Simulation summary

Crystal	Symmetry	Case	Theory	Calculated band gap [eV]	experimental value
ordered Cr<sub>2</sub>Ga<sub>0.5</sub>Al<sub>0.5</sub>C	P-6m2, No. 187	+1% biaxial strain in the (0001) plane	WC	0.00	-
WS2	P63/mmc	+2.4% biaxial strain in the (0001) plane	PBEsol0	1.94	unstrained WS2 (2H, P63/mmc): band gap = 1.4 eV (bulk, indirect)
La<sub>2</sub>HfGeO<sub>7</sub>	Cm, No. 8	at 5 GPa	HSE06@PBE	4.46	-
BN	-	isolated sheet, +0.75% biaxial strain in its plane	HSEsol	5.79	-